CuAuCa2 (#38); LDA; D(E) averaged from about 0.2 eV below to about 0.2 eV above EF: 0.534 states/eV per atom; average Fermi velocity: 5.097 10⁵ m/s
HfPd5 (Cmmm); PBEsol+SOC; D(E) averaged from about 0.2 eV below to about 0.2 eV above EF: 0.443 states/eV per atom
GaHf2N (#160), at p = 7.5 GPa; OFR2; D(E) averaged from about 0.2 eV below to about 0.2 eV above EF: 0.326 states/eV per atom; average Fermi velocity: 5.364 10⁵ m/s
Al3NiCoRu (#99), -2% (001) biaxial strain; GGA-PBEsol; D(E) averaged from about 0.2 eV below to about 0.2 eV above EF: 0.403 states/eV per atom; orientationally averaged unscreened plasma frequency: 4.120 eV; intraband plasma energy for polarisation parallel to the basal plane: 4.392 eV; bulk resistivity × MFP, directional mean: 15.24 10⁻¹⁶ Ω m²; resistivity–mean free path product in the basal plane: 13.01 10⁻¹⁶ Ω m²; ρλ along the c-axis: 23.25 10⁻¹⁶ Ω m²
CuAu2Zn (I-4m2); GGA-PBEsol; D(E) averaged from about 0.2 eV below to about 0.2 eV above EF: 0.297 states/eV per atom; average Fermi velocity: 11.10 10⁵ m/s; Voigt–Reuss–Hill shear modulus: 16.16 GPa; VRH-averaged elastic modulus E: 46.88 GPa; elastic stiffness coefficient c11: 167.5 GPa; elastic stiffness coefficient c12: 166.9 GPa
PtNbSe4 (P2/m), on the lattice of ZrNbSe4; rVV10; D(E) averaged from about 0.2 eV below to about 0.2 eV above EF: 0.599 states/eV per atom
CuNi6Ta (#187); LDA; D(E) averaged from about 0.2 eV below to about 0.2 eV above EF: 0.943 states/eV per atom
In3RhIrTi3 (#174); HSE06 (remark: doubtful: the average over energy may be far from the value at the Fermi level itself, and can even change the other way); D(E) averaged from about 0.2 eV below to about 0.2 eV above EF: 0.205 states/eV per atom
Sc2IrPd (P4/mmm); r²SCAN; D(E) averaged from about 0.2 eV below to about 0.2 eV above EF: 0.438 states/eV per atom; average Fermi velocity: 5.957 10⁵ m/s
GaSc2YO (#123); GGA-PBEsol; D(E) averaged from about 0.2 eV below to about 0.2 eV above EF: 0.645 states/eV per atom; Voigt–Reuss–Hill shear modulus: 61.73 GPa; VRH-averaged elastic modulus E: 154.8 GPa; elastic stiffness coefficient c11: 192.2 GPa; elastic stiffness coefficient c12: 81.79 GPa; elastic stiffness coefficient c13: 46.88 GPa
VZr3C4 (#65), fixed Zr3TaC4 cell; GGA-PBEsol; D(E) averaged from about 0.2 eV below to about 0.2 eV above EF: 0.370 states/eV per atom
PtErP (#216); LDA; D(E) averaged from about 0.2 eV below to about 0.2 eV above EF: 4.887 states/eV per atom; average Fermi velocity: 0.321 10⁵ m/s; spin polarization near the Fermi level: -97.09 %; highest spin magnetic moment among all atomic sites: 2.754 μ_B
SnZn2CdSr (#44); HSE06; D(E) averaged from about 0.2 eV below to about 0.2 eV above EF: 0.313 states/eV per atom
W6B3C (#38); HSE06; D(E) averaged from about 0.2 eV below to about 0.2 eV above EF: 0.397 states/eV per atom
VNb2N3 (#38); r²SCAN; D(E) averaged from about 0.2 eV below to about 0.2 eV above EF: 0.136 states/eV per atom
FeMn3Co4 (#229); LDA; D(E) averaged from about 0.2 eV below to about 0.2 eV above EF: 0.968 states/eV per atom; spin polarization near the Fermi level: 48.78 %; highest spin magnetic moment among all atomic sites: 2.670 μ_B
Nb3S5Te (#8); HSE06+D3(BJ); D(E) averaged from about 0.2 eV below to about 0.2 eV above EF: 0.559 states/eV per atom
Au4CuSi (P4/mmm); GGA-PBEsol; D(E) averaged from about 0.2 eV below to about 0.2 eV above EF: 0.368 states/eV per atom; orientationally averaged unscreened plasma frequency: 7.527 eV; intraband plasma energy for polarisation parallel to the basal plane: 7.743 eV; c-axis unscreened plasma energy: 7.075 eV; bulk resistivity × MFP, directional mean: 8.735 10⁻¹⁶ Ω m²; resistivity–mean free path product in the basal plane: 8.523 10⁻¹⁶ Ω m²
ZnPdPtZr (#44), fixed ZrPtNiZn cell; optB88-vdW; D(E) averaged from about 0.2 eV below to about 0.2 eV above EF: 0.576 states/eV per atom; average Fermi velocity: 4.746 10⁵ m/s
NbW2RuC4 (Cmm2); LDA; D(E) averaged from about 0.2 eV below to about 0.2 eV above EF: 0.260 states/eV per atom
ZrTaHfSi6 (#3), fixed HfTaVSi6 cell; HSE06; D(E) averaged from about 0.2 eV below to about 0.2 eV above EF: 0.200 states/eV per atom
L12 Ni3Ti; HSE12s; D(E) averaged from about 0.2 eV below to about 0.2 eV above EF: 0.311 states/eV per atom; average Fermi velocity: 2.678 10⁵ m/s
GaNiMo2 (#216), fixed Fe2NiGa cell; r²SCAN+rVV10 (remark: doubtful: the cells may be in different spin or electronic states, so their differences needn't come from the stated change); D(E) averaged from about 0.2 eV below to about 0.2 eV above EF: 0.505 states/eV per atom; average Fermi velocity: 3.764 10⁵ m/s
Ca2HfZrSbP3 (Pm), -0.5% biaxial strain in the (001) plane; HSE03+SOC; D(E) averaged from about 0.2 eV below to about 0.2 eV above EF: 0.124 states/eV per atom; strain energy Es: 0.509 meV/atom; mean in-plane stress (negative in compression): -0.709 GPa